Q: What does HSE give for monoclinic Al₂Se₂S (Cc)?
A: The calculated band gap is 3.68 eV.

Q: What does r²SCAN give for monoclinic Y₆Sb₅Se (C2/m)?
A: The energy of formation is -1.52 eV/atom.